DFT results

At the DFT-r2SCAN level, Ba2MgCaSe4 [P2/m] shows a volume of 29.6 A^3/atom. At the PBEsol+D3 level, Mg3In2Se6 [R3] shows a volume of 26.7 A^3/atom.